According to TASK, missing O atom with 2 H atoms added, near the boundary of monoclinic HfO$_{2}$(001) on amorphous SiO$_{2}$ (5.9 Å into the monoclinic HfO2 from interface 1) (remark: one site in one model; an unsure charge correction; its depth differs with its charge; the same calculation in HSE06 missed its lab check) has an E$_{t}$ − E$_{V}$ (-2/-4, m-HfO$_{2}$) of 5.28 eV.